Compound; Space group; Method; Remark; Surface energy [J/m²]
Al2TeSe2 (110); Cc; r²SCAN; may be polar; 0.31